First-principles data

Formula  Symmetry  Functional  Remark  Result
Ba₂SbAsO₆  No. 225  MACE-MPA-0+D3(BJ) (machine-learned potential)  -  shear modulus (Hill average) 58.49 GPa; Young's modulus (Hill average) 152.2 GPa; highest zone-centre vibration of the computed cell 394.0 cm⁻¹; Poisson's ratio (Hill average) 0.301; longitudinal speed of sound in a polycrystal 5.620 km/s; transverse speed of sound in a polycrystal 2.998 km/s
Lu₂InGaN₄  No. 38  DFT (LDA)  -  shear modulus (Hill average) 43.55 GPa; Young's modulus (Hill average) 118.9 GPa; Poisson's ratio (Hill average) 0.365; longitudinal speed of sound in a polycrystal 4.913 km/s; transverse speed of sound in a polycrystal 2.262 km/s
BaBiSbO₆  No. 149  MACE-MPA-0 (machine-learned potential)  -  shear modulus (Hill average) 31.06 GPa; Young's modulus (Hill average) 81.28 GPa; elastic constant C11 159.9 GPa; elastic constant C12 81.99 GPa; elastic constant C13 32.85 GPa; elastic constant C33 80.89 GPa
Mg4La  I4/m  PET-MAD-S 1.6 (machine-learned potential)  -  shear modulus (Hill average) 20.33 GPa; Young's modulus (Hill average) 51.06 GPa; elastic constant C11 61.46 GPa; elastic constant C12 25.06 GPa; elastic constant C13 16.50 GPa; elastic constant C33 74.66 GPa
NbRu₂Cu  No. 123  MACE-MPA-0 (machine-learned potential)  doubtful: it relaxed to a cell whose proportions differ from the given one's by over 8%  shear modulus (Hill average) 90.64 GPa; Young's modulus (Hill average) 243.0 GPa; elastic constant C11 363.3 GPa; elastic constant C12 134.1 GPa; elastic constant C13 249.8 GPa; elastic constant C33 339.5 GPa
NbPd  No. 123  PET-OMAD-S (machine-learned potential)  -  shear modulus (Hill average) 85.15 GPa; Young's modulus (Hill average) 221.3 GPa; elastic constant C11 321.3 GPa; elastic constant C12 88.76 GPa; elastic constant C13 136.6 GPa; elastic constant C33 291.7 GPa
P₈Se₃S  No. 1  rVV10  -  shear modulus (Hill average) 15.99 GPa; Young's modulus (Hill average) 39.33 GPa; highest zone-centre vibration of the computed cell 475.9 cm⁻¹; energy of mixing from P2Se and P2S in the C2/m structure 0.137 meV/atom; Poisson's ratio (Hill average) 0.230
AlMo₇  No. 123  EAM (force field)  -  shear modulus (Hill average) 99.82 GPa; Young's modulus (Hill average) 258.4 GPa; elastic constant C11 343.0 GPa; elastic constant C12 152.2 GPa; elastic constant C13 136.0 GPa; elastic constant C33 351.1 GPa
CdSnTeO₆  No. 149  SevenNet-l3i5 (machine-learned potential)  -  shear modulus (Hill average) 40.63 GPa; Young's modulus (Hill average) 107.7 GPa; elastic constant C11 224.3 GPa; elastic constant C12 117.3 GPa; elastic constant C13 57.68 GPa; elastic constant C33 107.0 GPa
Ga3B2As4Sb  R3m  DFT-PBEsol  -  shear modulus (Hill average) 53.78 GPa; Young's modulus (Hill average) 132.6 GPa; elastic constant C11 155.0 GPa; elastic constant C12 47.10 GPa; elastic constant C13 37.19 GPa; elastic constant C33 191.7 GPa
YAu₃Ge  No. 99  PET-MAD-S 1.6 (machine-learned potential)  -  shear modulus (Hill average) 27.53 GPa; Young's modulus (Hill average) 76.13 GPa; elastic constant C11 137.8 GPa; elastic constant C12 73.61 GPa; elastic constant C13 103.0 GPa; elastic constant C33 164.2 GPa
Cs₂CaZn₂Se₃S  No. 8  PET-OMat-S (machine-learned potential)  -  shear modulus (Hill average) 16.32 GPa; Young's modulus (Hill average) 39.85 GPa; Poisson's ratio (Hill average) 0.221; longitudinal speed of sound in a polycrystal 3.239 km/s; transverse speed of sound in a polycrystal 1.939 km/s; elastic Debye temperature 205.6 K